Computed values

According to r2SCAN+rVV10, cadmium zinc telluride (CdZn$_2$Te$_3$) in Imm2 has a calculated minimum direct band gap of 1.52 eV.